{"formula": "orthorhombic lanthanum scandate", "case": "+1.2% uniaxial deformation along [010]", "xc": "r²SCAN", "strain energy [meV atom⁻¹]": 1.207, "uniaxial stress σ (positive in tension) [GPa]": 2.382}
{"formula": "Na2Pb2S3", "sg": "C2/m", "case": "+1.5% uniaxial strain along [001], other dimensions held", "xc": "PBEsol", "strain energy [meV atom⁻¹]": 0.691, "uniaxial stress σ (positive in tension) [GPa]": 0.521}
{"formula": "Si2GeSn", "sg": "Cm, No. 8", "case": "-0.5% uniaxial deformation along [010]", "xc": "PET-OMAD-S (machine-learned potential)", "strain energy [meV atom⁻¹]": 0.175, "uniaxial stress σ (positive in tension) [GPa]": -0.445}
{"formula": "tellurium (Te)", "sg": "P3_121, No. 152", "case": "-0.5% uniaxial deformation along [0001]", "xc": "r²SCAN", "strain energy [meV atom⁻¹]": 0.104, "uniaxial stress σ (positive in tension) [GPa]": -0.191}
{"formula": "fergusonite yttrium tantalate", "sg": "C2/c, No. 15", "case": "[100] axis strained by +3%, remaining dimensions unchanged", "xc": "PET-OMAD-S (machine-learned potential)", "strain energy [meV atom⁻¹]": 8.839, "uniaxial stress σ (positive in tension) [GPa]": 7.401}
{"formula": "Ba2AlNbO6", "sg": "Fm-3m", "case": "+2.4% uniaxial strain along [111], other dimensions held", "xc": "PET-OMat-S+D3(BJ) (machine-learned potential)", "strain energy [meV atom⁻¹]": 7.363, "uniaxial stress σ (positive in tension) [GPa]": 7.416}
{"formula": "Cd3ZnSeTe3", "sg": "R3m, No. 160", "case": "-1.5% isotropic strain within the (10-10) plane", "xc": "SevenNet-0 (machine-learned potential)", "strain energy [meV atom⁻¹]": 2.198, "mean in-plane stress σ∥ (positive = tensile) [GPa]": -0.745}
{"formula": "SrTe", "sg": "P63/mmc", "case": "+2.4% uniaxial strain along [11-20], other dimensions held", "xc": "PBEsol", "strain energy [meV atom⁻¹]": 3.438, "uniaxial stress σ (positive in tension) [GPa]": 1.266}
{"formula": "wurtzite CdTe", "sg": "P63mc", "case": "+2% biaxial strain in the (11-20) plane", "xc": "PBEsol+D3(BJ)", "strain energy [meV atom⁻¹]": 5.137, "mean in-plane stress σ∥ (positive = tensile) [GPa]": 1.250}
{"formula": "Ca2InSbO6", "sg": "C2/m, No. 12", "case": "-0.8% isotropic strain within the (100) plane", "xc": "r²SCAN", "strain energy [meV atom⁻¹]": 1.621, "mean in-plane stress σ∥ (positive = tensile) [GPa]": -2.587}
{"formula": "tetragonal silicon disulfide", "sg": "I-42d, No. 122", "case": "[100] axis strained by +1%, remaining dimensions unchanged", "xc": "PBEsol", "strain energy [meV atom⁻¹]": 0.354, "uniaxial stress σ (positive in tension) [GPa]": 0.527}
{"formula": "Rb2CdF2I2", "sg": "I4/mmm, No. 139", "case": "-0.5% isotropic strain within the (001) plane", "xc": "r²SCAN", "strain energy [meV atom⁻¹]": 0.302, "mean in-plane stress σ∥ (positive = tensile) [GPa]": -0.341}
{"formula": "zinc metatitanate (ZnTiO3)", "sg": "P-1, No. 2", "case": "-1% isotropic strain within the (001) plane", "xc": "rigid-ion Morse (force field)", "strain energy [meV atom⁻¹]": 1.129, "mean in-plane stress σ∥ (positive = tensile) [GPa]": -1.294}
{"formula": "BaPt3", "sg": "R-3m, No. 166", "case": "-4.5% uniaxial deformation along [11-20]", "xc": "MACE-MPA-0 (machine-learned potential)", "strain energy [meV atom⁻¹]": 30.98, "uniaxial stress σ (positive in tension) [GPa]": -8.648}
{"formula": "Ag2B2SeTe3", "sg": "C2, No. 5", "case": "+1.5% isotropic strain within the (001) plane", "xc": "LDA", "strain energy [meV atom⁻¹]": 2.805, "mean in-plane stress σ∥ (positive = tensile) [GPa]": 1.332}
{"formula": "t-zirconium dioxide", "case": "-1% uniaxial deformation along [001]", "xc": "LDA", "strain energy [meV atom⁻¹]": 1.392, "uniaxial stress σ (positive in tension) [GPa]": -3.515}
{"formula": "Mg2Zn3S4Te", "sg": "R3m, No. 160", "case": "ε_biax = +1.5% in the (0001) plane, all other strains zero", "xc": "r²SCAN", "strain energy [meV atom⁻¹]": 4.385, "mean in-plane stress σ∥ (positive = tensile) [GPa]": 1.998}
{"formula": "tetragonal rutile stannic oxide", "case": "applied [001]–[110] shear of +1.5%", "xc": "AM05", "strain energy [meV atom⁻¹]": 0.786, "shear stress τ [GPa]": 1.362}
{"formula": "tellurium disulfide (TeS2)", "sg": "R-3m, No. 166", "case": "-3% isotropic strain within the (0001) plane", "xc": "LDA", "strain energy [meV atom⁻¹]": 15.82, "mean in-plane stress σ∥ (positive = tensile) [GPa]": -3.768}
{"formula": "gallium(II) sulfide (GaS)", "sg": "R3m, No. 160", "case": "+1.5% isotropic strain within the (0001) plane", "xc": "LDA", "strain energy [meV atom⁻¹]": 3.808, "mean in-plane stress σ∥ (positive = tensile) [GPa]": 2.079}
{"formula": "NbSbP2O10", "sg": "P4mm, No. 99", "case": "-1.6% isotropic strain within the (001) plane", "xc": "r²SCAN", "strain energy [meV atom⁻¹]": 7.689, "mean in-plane stress σ∥ (positive = tensile) [GPa]": -6.717}
{"formula": "Cd2Zn3S2Se3", "sg": "R3m", "case": "-1% biaxial strain in the (11-20) plane", "xc": "PBEsol", "strain energy [meV atom⁻¹]": 1.569, "mean in-plane stress σ∥ (positive = tensile) [GPa]": -1.081}
{"formula": "In2GaAlN4", "sg": "P-42m, No. 111", "case": "ε_biax = -3% in the (001) plane, all other strains zero", "xc": "PBEsol", "strain energy [meV atom⁻¹]": 28.86, "mean in-plane stress σ∥ (positive = tensile) [GPa]": -12.10}
{"formula": "pyrochlore scandium disilicate", "case": "-2% isotropic strain within the (111) plane", "xc": "rigid-ion Morse (force field)", "strain energy [meV atom⁻¹]": 1.991, "mean in-plane stress σ∥ (positive = tensile) [GPa]": -1.771}
{"formula": "Al4GaN5", "sg": "Immm, No. 71", "case": "-3.6% isotropic strain within the (001) plane", "xc": "r²SCAN", "strain energy [meV atom⁻¹]": 50.81, "mean in-plane stress σ∥ (positive = tensile) [GPa]": -28.32}
{"formula": "B3N2As", "sg": "I-4m2, No. 119", "case": "[001] axis strained by -3.6%, remaining dimensions unchanged", "xc": "PBEsol", "strain energy [meV atom⁻¹]": 17.72, "uniaxial stress σ (positive in tension) [GPa]": -19.42}
{"formula": "Ge2SSe3", "sg": "Cm", "case": "-3.6% biaxial strain in the (001) plane", "xc": "r2SCAN+D3(BJ)", "strain energy [meV atom⁻¹]": 16.17, "mean in-plane stress σ∥ (positive = tensile) [GPa]": -2.679}
{"formula": "ScRhAu2", "sg": "P4/mmm, No. 123", "case": "-3% uniaxial deformation along [110]", "xc": "PBEsol", "remark": "doubtful", "strain energy [meV atom⁻¹]": 9.080}
{"formula": "zinc blende cadmium sulphide", "sg": "F-43m, No. 216", "case": "+1.5% uniaxial deformation along [111]", "xc": "Stillinger-Weber (force field)", "strain energy [meV atom⁻¹]": 1.925, "uniaxial stress σ (positive in tension) [GPa]": 1.654}
{"formula": "Li5NBr2", "sg": "Immm, No. 71", "case": "applied [010]–[100] shear of +2.25%", "xc": "r²SCAN", "strain energy [meV atom⁻¹]": 0.666, "shear stress τ [GPa]": 0.553}
{"formula": "K2BeGeTe4", "sg": "I-4, No. 82", "case": "+3% isotropic strain within the (001) plane", "xc": "rSCAN", "strain energy [meV atom⁻¹]": 8.126, "mean in-plane stress σ∥ (positive = tensile) [GPa]": 1.276}
{"formula": "zinc telluride (ZnTe)", "case": "applied [110]–[001] shear of +3%", "xc": "PET-OMat-S+D3(BJ) (machine-learned potential)", "strain energy [meV atom⁻¹]": 2.252, "shear stress τ [GPa]": 0.868}